Simulation summary

Within r2SCAN+rVV10, the etch step (*O)2SiF2 + H(g) → (*O)SiHF2 + *O• (H• breaking the Si-O back bond, from the Si side; once the site has reacted with 1 HF) on α-cristobalite SiO2(101) with 4.9 single silanols per nm² (1.63 nm² cell) (remark: this method missed its lab check on barriers; semilocal DFT tends to lower or remove radicals' barriers) is found to have an E(TS) − E(adsorbed state) of 2.22 eV, a transition state energy with respect to the separated reactants of 2.14 eV, an Eb,rev of 0.41 eV and an overall activation energy, taken as the largest climb from any state to a later one of 2.22 eV.

Within HSE06-D3(BJ)//r2SCAN+rVV10, the reaction AsH3 → AsH2* + H* on clean Si(100)-p(2×2) with buckled dimers (1.18 nm² supercell) (remark: r2SCAN+rVV10 missed its lab check on barriers; a lower path may exist) is found to have a surface reaction barrier starting from the adsorbed state of 0.31 eV and an ETS relative to the separated reactants of -0.88 eV.